Crystal, Symmetry, Case, Method, Remark, Result
Sc3HfZn4, No. 123, "neutral scandium-on-hafnium antisite defect (Sc(Hf)), 32-atom supercell, referenced to the pure elements", PET-OMat-S (machine-learned potential), -, formation energy -0.30 eV
Mn2Co3Al, No. 65, -, r²SCAN, -, volume 11.4 Å³ per atom
PdNi2P, Cmcm, "(001) surface, 6.5 Å film", GGA-PBEsol, -, surface energy 2.17 J/m²
Ti3Ge2, P4/mbm, "neutral Ge-on-Ti antisite (4-fold site), 30-atom cell, Ge-rich", OFR2, doubtful: it includes the strain energy of another functional's geometry, formation energy 0.80 eV
W5Mo7, No. 10, "vanadium at the molybdenum position (site 4 of 4), 1 of 14 replaced", r²SCAN, -, density of states within about 0.4 eV of the Fermi level 0.497 states/eV per atom
(100)-oriented Pd8Cu2In surface, No. 12, d_slab = 13.2 Å, SOGGA, -, calculated band gap 0.00 eV
HfTiB4, No. 119, "silver at the titanium position (Ag(Ti)), 1 of 9 replaced", PET-OMat-S (machine-learned potential), -, substitution energy 6.15 eV
Pt2Cu3, No. 12, "neutral interstitial carbon atom (C(i)), supercell of 30 atoms, under copper-rich conditions", r2SCAN+SOC, doubtful: it includes the strain energy of another functional's geometry, formation energy 2.26 eV
ZrSHBr, No. 160, "two-dimensional (2D) nanosheet, 2 monolayers", HSEsol, -, calculated smallest direct gap 1.364 eV
Fe2NiTe2, -, "vanadium at the iron position in a sheet, 1 of 8 replaced", DFT-LDA, -, density of states within about 0.4 eV of the Fermi level 0.818 states/eV per atom; spin polarisation near the Fermi level -24.89 %; net spin moment of the cell 14.84 μB; largest spin moment on one atom 2.394 μB
LuCuO3, No. 167, -, GGA-PBEsol, -, density of states within about 0.4 eV of the Fermi level 0.281 states/eV per atom
Zr2NbIn, -, "(110) slab, approximately 12 Å thick, with Pb on the outermost In sites", r²SCAN, -, density of states within about 0.2 eV of the Fermi level 1.086 states/eV per atom
TiMo2AlC2 MAX phase, -, "lead at the molybdenum position (Pb(Mo)), 1 of 16 replaced", SOGGA, -, density of states within about 0.4 eV of the Fermi level 0.468 states/eV per atom
CdZn2STe2, No. 156, -, r²SCAN, -, hole mass (harmonic mean over directions) 0.252 m_e
LaYSb, No. 129, -, HISS, -, calculated band gap 0.00 eV
Pb3SSeTe, No. 11, -, GGA-PBEsol, -, transverse speed of sound in a polycrystal 1.417 km/s; elastic Debye temperature 145.0 K
RuOsTe4, No. 10, "neutral tellurium-on-osmium antisite defect (Te(Os)), 24-atom supercell, referenced to the pure elements", r2SCAN+rVV10, doubtful: it includes the strain energy of another functional's geometry, formation energy 4.21 eV
Ga4Al4N5As3, No. 8, "neutral gallium monovacancy (V(Ga)) (next to 2 N), supercell size: 32 atoms", vdW-DF-cx, -, density of states within about 0.4 eV of the Fermi level 0.157 states/eV per atom
(100)-oriented FeTi2Si2 surface, No. 127, d_slab = 12.0 Å, r²SCAN, doubtful, mean distance to the nearest neighbour 2.440 Å; distance between the film's outermost nuclei 11.29 Å; shortest distance between two atoms 2.341 Å
(11-20)-oriented W4Mo3 surface, No. 160, d_slab = 11.1 Å, r²SCAN, -, mean distance to the nearest neighbour 2.672 Å; distance between the film's outermost nuclei 8.799 Å; shortest distance between two atoms 2.644 Å
MnCoFe3Ni3, No. 107, -, GGA-PBEsol, -, volume 10.8 Å³ per atom
(001)-oriented MgIn4Ga4 surface, No. 139, d_slab = 4.7 Å, GAM, doubtful, density of states within about 0.2 eV of the Fermi level 0.360 states/eV per atom
(110)-oriented Sr4Mg3Zn2 surface, No. 12, d_slab = 8.5 Å, GGA-PBEsol, -, surface energy 0.68 J/m²
(110)-oriented Cs2GeBr6 surface, No. 225, d_slab = 3.8 Å, HSE, -, calculated smallest direct gap 2.742 eV
Sc3SnO, No. 221, "neutral tin monovacancy (V(Sn)), supercell size: 35 atoms", GGA-PBEsol, -, density of states within about 0.4 eV of the Fermi level 0.823 states/eV per atom
InAl5AsSb5, No. 156, "germanium at the aluminum position (Ge(Al)) (site 1 of 5), 1 of 20 replaced", r2SCAN+rVV10, "doubtful: the moment doesn't fit the electron count, so bands are partly filled on this k-mesh", net spin moment of the cell 0.555 μB; largest spin moment on one atom 0.086 μB
Ca2AgIn, No. 51, -, SevenNet-0 (machine-learned potential), -, bulk modulus 37 GPa
ScZrSe, -, "(101) film, about 10 Å thick (on the ordered crystal's own axes), with Ga for the outermost Sc", GGA-PBEsol, -, mean distance to the nearest neighbour 2.627 Å; height between the outermost atoms 10.77 Å; distance from a replaced site to the nearest atom of the rest of the film 2.698 Å
(110)-oriented MnCo3Al4 surface, No. 123, d_slab = 8.0 Å, PET-OMat-S (machine-learned potential), -, surface energy 2.00 J/m²
hcp copper, No. 194, -, r²SCAN, -, density of states within about 0.4 eV of the Fermi level 0.331 states/eV per atom
YRu2Ga2B, No. 123, "neutral gallium monovacancy (V(Ga)), supercell size: 24 atoms", GGA-PBEsol, -, density of states within about 0.4 eV of the Fermi level 0.453 states/eV per atom
Al5GaNP3As2, No. 6, -, GFN1-xTB (tight binding), -, volume 20.0 Å³ per atom